Calculated properties

Within HSE06, RbMg4As2P in P4/mmm is found to have a computed smallest valence-to-conduction band separation at the same k-point of 1.95 eV and a computed band gap with SOC of 1.82 eV.

Na3Bi2USe6 in C2/m was studied in r2SCAN+rVV10, where its distance to the convex hull equals 17 meV per atom, its cohesive energy equals 3.65 eV/atom, its mass density equals 6.23 g cm⁻³ and its E_form (SOC) equals -1.036 eV/atom.